| Compound | Symmetry | Case | Functional | Ionization potential [eV] |
|---|---|---|---|---|
| (112̄0)-oriented Si₃CGe₂ surface | P3m1, #156 | 3.6 Å thick | DFT-PBE | 4.90 |